DFT results

r²SCAN+SOC gives chlorine incorporated on the tellurium sublattice in trigonal Zr₆CuTe₂ (P31m) (sublattice concentration 1/12) a density of states N(E) averaged over approximately EF ± 0.4 eV of 0.617 states/eV per atom. r2SCAN predicts that germanium incorporated on the aluminum sublattice (next to 6 Al, 3 Co, 4 Rh and 1 Ru) in monoclinic RuRh₂Co₂Al₅ (Cm) (sublattice concentration 1/15) has a density of states N(E) averaged over approximately EF ± 0.4 eV of 0.247 states/eV per atom. PBEsol gives silicon incorporated on the tin sublattice (11-fold site) in rhombohedral Sc₂Rh₃Sn₂ (R3m) (sublattice concentration 1/8) a density of states N(E) averaged over approximately EF ± 0.4 eV of 0.443 states/eV per atom. mBEEF predicts that tetragonal Fe₂Co₃ (I4/mmm) has a density of states N(E) averaged over approximately EF ± 0.4 eV of 0.416 states/eV per atom, a spin polarization P close to the Fermi level of -33.98 % and a largest atomic spin magnetic moment of 2.886 μB. HSE06 gives indium incorporated on the magnesium sublattice in tetragonal Mg₂YPd₅ (I4/mmm) (sublattice concentration 1/8) a density of states N(E) averaged over approximately EF ± 0.4 eV of 0.269 states/eV per atom. PBEsol predicts that tetragonal Nb₃MoRu₂ (P4/mmm) has a density of states N(E) averaged over approximately EF ± 0.4 eV of 0.854 states/eV per atom. MS-B86bl gives tin incorporated on the aluminum sublattice in tetragonal Ti₂Fe₂RhPtAl₂ (P4̄m2) (sublattice concentration 1/8) a density of states N(E) averaged over approximately EF ± 0.4 eV of 0.354 states/eV per atom, a spin polarization P close to the Fermi level of 82.68 %, a total magnetic moment per cell of 5 μB and a largest atomic spin magnetic moment of 1.274 μB. rMS-RPBEl predicts that a neutral vacancy on the technetium sublattice in rhombohedral CsTcCl₆ (R3̄m) (32 atoms per supercell) has a density of states N(E) averaged over approximately EF ± 0.4 eV of 1.164 states/eV per atom. PBEsol gives a neutral Hf vacancy (12-fold site) in Hf6FeNi (C2/m) (32-atom cell) a density of states N(E) averaged over approximately EF ± 0.4 eV of 1.039 states/eV per atom. r2SCAN predicts that antimony incorporated on the silicon sublattice in tetragonal La₂Cr₂CSi₂ (I4/mmm) (10% Sb doping) has a density of states N(E) averaged over approximately EF ± 0.4 eV of 0.774 states/eV per atom. optB88-vdW predicts that cubic Ti₇Al (Fm3̄m) has a density of states N(E) averaged over approximately EF ± 0.4 eV of 1.529 states/eV per atom. r2SCAN gives ruthenium incorporated on the copper sublattice in L12 PdCu₃ (Pm3̄m) (sublattice concentration 1/24) (remark: doubtful) a density of states N(E) averaged over approximately EF ± 0.4 eV of 0.385 states/eV per atom, a total magnetic moment per cell of 2.66 μB and a largest atomic spin magnetic moment of 1.773 μB. r²SCAN+D3(BJ) predicts that Cu8LiZn5 (C2/m) has a density of states N(E) averaged over approximately EF ± 0.4 eV of 0.258 states/eV per atom. LDA predicts that sodium incorporated on the hafnium sublattice in tetragonal ordered Hf₀.₅Ti₀.₅Al (P4/mmm) (sublattice concentration 1/8) has a density of states N(E) averaged over approximately EF ± 0.4 eV of 0.824 states/eV per atom. r2SCAN gives zirconium incorporated on the tantalum sublattice in rhombohedral TaWCo₉Cu (R3m) (sublattice concentration 1/4) a density of states N(E) averaged over approximately EF ± 0.4 eV of 0.758 states/eV per atom, a spin polarization P close to the Fermi level of -61.71 %, a total magnetic moment per cell of 39.73 μB and a largest atomic spin magnetic moment of 1.648 μB. optB88-vdW predicts that Cu3Sn (P63/mmc) has a density of states N(E) averaged over approximately EF ± 0.4 eV of 0.253 states/eV per atom.